First-principles data

Formula, Symmetry, System, Method, Remark, Result
methylated silica glass (SiCOH) with equal numbers of methyl groups and Si atoms (simulation cell Si22C22O33H66), -, "reaction Si-O + H2 → Si-H + H-O of one molecule with one Si-O bond, at one 1.63 Å bond selected for a low product energy, attacked Si coordinated by 3 O and 1 C, leaving O by 2 Si, Si–O–Si angle 135°", transition-state theory on r2SCAN+rVV10, not checked against measurements; the glass is a bond-switching model; no tunnelling or back reaction, "log10 of the prefactor in s⁻¹ (including the zero-point term, 25 °C) 12.2; log10 of the rate constant in s⁻¹ (once the molecule is beside the bond, 400 °C) -5.1; log10 of the rate per bond in s⁻¹ (in equilibrium with the gas at 1 bar, 400 °C) -12.7; log10 of the prefactor in s⁻¹ (including the zero-point term, 400 °C) 11.9; log10 of the rate constant in s⁻¹ (once the molecule is beside the bond, 900 °C) 2.0; log10 of the rate per bond in s⁻¹ (in equilibrium with the gas at 1 bar, 900 °C) -4.5"
non-crystalline HfO2 with 6.7 surface OH groups per square nanometer, -, "reaction Hf(NEtMe)4 → HfC12H32N4(H)* (in which the surface's O-H bond parts, with what it took from the surface in brackets; Hf(NEtMe)4 = tetrakis(ethylmethylamido)hafnium) at a full inhibitor layer of trimethoxy(propyl)silane (bound by Si(nPr)(OMe)3 + H* → SiC5H13O2* + CH4O; 2.5 per nm²), 1.19 nm² of surface per supercell", r2SCAN+rVV10, not checked against measurements; an unconfirmed saddle; one patch of a glass that a learned potential made, "transition-state energy (relative to the separated reactants) 1.25 eV; activation barrier (from the adsorbed state) 2.00 eV; shift of the transition-state energy by the inhibitor (inhibited less uninhibited surface, each at its best site) 2.87 eV"
CaMgSi2O6 (amorphous), -, "reaction Ca-O + H2O → Ca-OH + H-O of one molecule with one Ca-O bond, at one 2.45 Å bond picked for a low transition state and for a low product, with the attacked Ca bonded to 5 O, and the leaving O to 1 Si, 1 Mg and 1 Ca at angles of 98° and 137° to the bond", r2SCAN on r2SCAN+rVV10 geometries, "barely checked against measurements; a learned potential made the glass; other bonds change too; probably about 0.2 eV too low, to judge by coupled cluster on molecules; the search is unsure in glasses with a metal", transition-state energy (relative to the free gas and the empty glass) -0.33 eV; activation barrier (from the molecule's lowest state beside the bond) 0.27 eV
polar orthorhombic (Pca21) ZrO2 with Mg on 3.12% of the cation sites and compensating vacancies on 1.56% of the O sites, -, "(111) film at +3% biaxial strain, one quasi-random Zr31MgO63 cell, lowest unconstrained path found for polarization reversal in 32 formula units", LDA, not checked against measurements; the polar phase is strongly distorted, switching barrier 16.9 meV per formula unit
the reaction Ru(CH2CHCHCH2)(PhEt)* + O* → Ru(CH2CHCHCH2)* + cyclo[C(CH2CH3)CH(O)CHCHCHCH]* on Ru(10-15), -, PhEt: ethylbenzene, optB88-vdW//rev-vdW-DF2, this method puts whole depositions too far uphill, reaction energy (each species adsorbed separately) -0.08 eV
zinc blende GaN with Sc on 8.33% of the cation sites, -, "stress-free, one quasi-random Ga44Sc4N48 cell", HSE06 on r2SCAN+rVV10 geometries, this method missed its lab check, calculated band gap (counting any defect levels) 3.26 eV
amorphous InGaZnO4 of low density (4.75 g/cm³), -, "Ga atom (bonded to 4 O; 3.75 Å from the defect) at interstitial H (charge +1; as a hydroxyl; nearest metals Zn at 2.4 Å, In at 2.5 Å, Zn at 2.6 Å, Ga at 3.3 Å and Ga at 3.7 Å)", HSE06 on r2SCAN geometries, such values missed their lab check; a learned potential made the glass, quadrupole coupling C_Q of ⁷¹Ga 13.7 MHz
Ir-Al compound IrAl, Pm-3m, "isolated [111] nanowire with a diameter of 0.44 nm, made, wire stoichiometry Al3Ir3, 6 atoms in the 1D unit cell", RPBE on rescaled r2SCAN geometries, -, density of states at the Fermi level 0.904 states/(eV atom)
"Pt cluster of 5 atoms on the Si(111) surface, each top Si site bearing a single CH3", -, "lowest total energy among the structures sampled, no cluster-surface reaction", r2SCAN+rVV10, "this method missed its lab check; a larger cell may hold a lower, longer shape; includes a reaction with the surface; rests on an intact structure that is metastable against reacting with the surface", binding energy per atom against isolated adatoms (positive if bound) -0.71 eV; energy to detach one atom as an isolated adatom -0.11 eV
wurtzite AlN with B on 4.17% of the cation sites, -, "(0001) film at +1% biaxial strain, one quasi-random Al46B2N48 cell, lowest unconstrained path found for polarization reversal in 48 formula units", r2SCAN+rVV10, not checked against measurements, switching barrier 83.4 meV per formula unit
"W (110), bare", -, "reaction Zr(NMe2)4 → C8H23N4Zr* + H* (by C-H scission; Zr(NMe2)4 = tetrakis(dimethylamido)zirconium) at a full inhibitor layer of aniline (bound by aniline → C6H6N* + ½ H2; 2.0 per nm²), 1.48 nm² of surface per supercell", r2SCAN+rVV10, not checked against measurements; its electronic state is in doubt, activation barrier (from the adsorbed state) 0.51 eV
loss of the allyl radical from gaseous Li(C3H5), -, -, CCSD(T)//ωB97X-D3(BJ), not checked against measurements, bond dissociation energy at 0 K 2.16 eV
an isolated pair of neutral Mg atoms, -, lowest electronic state found, scalar-relativistic r2SCAN, -, energy of the next electron configuration found above the lowest (1.2 Å apart) 0.09 eV; energy of the next electron configuration found above the lowest (1.3 Å apart) 0.02 eV; energy of the next electron configuration found above the lowest (1.4 Å apart) 0.07 eV; energy of the next electron configuration found above the lowest (1.5 Å apart) 0.19 eV; energy of the next electron configuration found above the lowest (1.6 Å apart) 0.34 eV; energy of the next electron configuration found above the lowest (1.8 Å apart) 0.59 eV
gaseous Zn(NEt2)2, -, name: bis(diethylamido)zinc, ωB97M-V//ωB97X-D3(BJ), -, change in the cation's energy on relaxing from the neutral's geometry -0.22 eV
amorphous In-Zn mixed oxide with a molar In-to-Zn ratio of 1:1, -, "O atom (neighbours Zn at 1.98 Å (which has 4 O), Zn at 1.99 Å (4 O), In at 2.12 Å (6 O), In at 2.38 Å (6 O)), melt-quench model no. 3, without defects, 1 eV smearing, energy calibration from the experimental ZnO peak position", LAK with a full core hole on r2SCAN geometries, such values missed their lab check; a learned potential made the glass, onset of the O K-edge absorption (where the cross-section reaches 0.25 Mb) 531.80 eV; centroid of the O K-edge absorption (over 528 to 548 eV) 538.26 eV; peak energy of the O K-edge absorption (1st of 2 peaks) 533.7 eV; peak energy of the O K-edge absorption (2nd of 2 peaks) 538.5 eV
gas-phase dissociation AlCl(NHtBu)⁺ (rearranged) → AlCl + NHtBu⁺ (rearranged), -, -, ωB97M-V//ωB97X-D3(BJ), not checked against measurements, dissociation energy at 0 K 0.53 eV